[DD-PBE0 on HSE06 geometries] ordered Hf₀.₅Zr₀.₅O₂ (space group Pc), substitutional La on the Hf site complexed with substitutional W on the Hf site, polar orthorhombic phase, Hf and Zr in alternate (001) planes, charge -2, spin 3/2, about C1 symmetry, nucleus: Zr with 7 O at 2.05 to 2.31 Å, 3.46 Å from the atom with the most spin (remark: hardly checked against measurements for such a metal; the isotropic part is numerically unsure by about 3 MHz; the isotropic part lacks core polarization): isotropic ⁹¹Zr hyperfine coupling a = -6.06 MHz